Calculated properties

With r2SCAN+rVV10, we obtain for the reaction Si-CH3 + H2 → Si-H + CH4 of one molecule with one Si-CH3 bond in organosilicate glass (SiCOH) with one methyl group to three Si (modelled as Si30C10O55H30) (at one 1.83 Å bond picked for a low transition state, with the attacked Si bonded to 3 O and 1 C, and the leaving C to 3 H and 1 Si at angles of 107°, 112° and 113° to the bond, in the product) (remark: the glass is a bond-switching model) an interatomic distance from the attacked Si center to the attacking H of the reacting molecule of 1.46 Å. With r2SCAN+rVV10, we obtain for the reaction Si-H + H2 → Si-H + H2 of one molecule with one Si-H bond in hydrogenated amorphous silicon carbide (SiC:H) with 42% H (modelled as Si40C44H60) (at one 1.48 Å bond picked as typical, with the attacked Si bonded to H at 1.48, C at 1.84, C at 1.88 and C at 1.95 Å, and the leaving H to 1 Si, in the product) (remark: the glass is a bond-switching model) an interatomic distance from the attacked Si center to the attacking H of the reacting molecule of 1.48 Å.